B on Si's site next to O on N's site in beta-Si3N4 in P63/m (on the N site with 3 Si neighbours at a mean 1.74 Å, net spin 1 μB at charge -1 and 0 μB at charge -2, in a metastable form at charge -1) was studied in r²SCAN (remark: one charge is never the lowest (negative U); the pair isn't bound at some charges; such values missed their lab check), where its photoluminescence linewidth at 0 K for recombination of a valence-band hole with the defect in charge state -2 equals 0.77 eV.
C replacing O (C_O) in monoclinic ZrO₂ in P2₁/c (on the O site with 3 Zr neighbours at a mean 2.09 Å, net spin 2 μB at charge +2 and 1 μB at charge +1, in a metastable form at charge +2) was studied in HSE06 (remark: one charge is never the lowest (negative U); the host also self-traps holes; such values missed their lab check), where its photoluminescence linewidth at 0 K for recombination of a valence-band hole with the defect in charge state +1 equals 0.53 eV.
Ge on Si's site next to interstitial Fe in diamond cubic Si in Fd-3m (net spin 3 μB at charge +1 and 2 μB at charge 0) was studied in DD-r2SCAN (remark: the pair isn't bound at some charges; such values missed their lab check), where its luminescence band width at 0 K for capture of an electron by the defect with charge +1 equals 0.12 eV and its photoluminescence linewidth at 0 K for recombination of a valence-band hole with the defect in charge state 0 equals 0.12 eV.
The B–vacancy complex (B_C–V_Si) in 4H-SiC (on the hexagonal site of C and the quasi-cubic site of Si, net spin 1 μB at charge -2 and 0 μB at charge -3) was studied in HSE06 (remark: the same atoms are lower as another defect; such values missed their lab check), where its photoluminescence linewidth at 0 K for recombination of a valence-band hole with the defect in charge state -3 equals 0.34 eV.